Formula & Case & Theory & Remark & Coadsorption energy E_coads of both reactant molecules (negative = bound) [eV] \\
\hline
amorphous SiO2 slab with 4.1 Si-bound CH3 groups per nm² of surface & etch step (*O)3Si(CH3) + HF(g) + NH3(g) → (*O)2SiF(CH3) + *OH + NH3(g) (HF breaking the Si-O back bond, with NH3 as the proton's relay), Si site with initial Si-O bond lengths of 1.62, 1.64 and 1.67 Å and Si-C of 1.85 Å, cleavage of the 1.62 Å bond, 1.45 nm² surface cell & HSE06-D3(BJ)//r2SCAN+rVV10 with a ωB97M-V cluster correction & not checked against measurements; one patch of a glass that a learned potential made; one site of one small amorphous model & -1.02 \\